Q: What does HSE06-D3(BJ)//r2SCAN+rVV10 give for TiBr4 adsorbed on a full inhibitor layer of (dimethylamino)trimethylsilane (bound by SiMe3(NMe2) + H* → SiC3H9* + C2H7N; 0.7 per nm²) on methylated amorphous SiO2 (a model of SiOCH), with 2.8 Si-CH3 and 1.4 OH per nm² (1.45 nm² cell) (remark: not checked against measurements; one patch of a glass that a learned potential made; the slab may have a lower form)?
A: The adsorption energy of the intact molecule, negative when bound is -0.75 eV.